Calculated properties

* VPb2I6 (C2/m, monoclinic): LDA calculated energy gap 0.63 eV